{"formula": "bare Ru(0001) vs. a-Ta2O5 (4.7 OH/nm²)", "case": "initial uptake of tris(acetylacetonato)ruthenium with no inhibitor, gas-phase precursor at a pressure of 10 Pa", "xc": "transition-state theory on optB88-vdW//r2SCAN+rVV10 (no better than guessing on published processes)", "remark": "r2SCAN+rVV10 missed its lab check on sticking probabilities; first steps on ideal surfaces, not a film's selectivity; one patch of a glass that a learned potential made; the limits are for a further step that takes 1 s or no time; the slab has a lower form; this approach missed its lab check on selectivity; uptake on Ru(0001) may be too high", "lower bound on the base-10 logarithm of the uptake rate on Ru(0001) relative to Ta2O5 at 250 °C": 0.0, "upper bound on log10 of the uptake-rate ratio, Ru(0001) to Ta2O5, at 250 °C": 4.9}